compound; symmetry; functional; remark; ΔE_mix vs. P2/m WMo3 and P2/m WCo3 [meV per atom]
orthorhombic Co5MoW2; Cmmm; GGA-PBE; doubtful: it includes the strain energy of another functional's geometry; 3.873
WCoMo2; C2/m; GGA-PBE; doubtful: it includes the strain energy of another functional's geometry; 158.7
monoclinic Co3Mo3W2; C2; MACE-MPA-0 (machine-learned potential); doubtful: the cell and its end members may not have kept one structure; 150.5